Calculated properties

| formula | case | theory | remark | +2/0 trap level above the Si0.75Ge0.25 valence band edge [eV] |
|---|---|---|---|---|
| Ge dangling bond (backed by three Si) with added Cl near the interface of SiO2 on relaxed Si0.75Ge0.25(001) | depth in Si0.75Ge0.25 = 0.6 Å, relative to interface 2 | HISS | one site in one model; one charge is only metastable; a lower structure may be missing; the same calculation in HSE06 missed its lab check | -1.02 |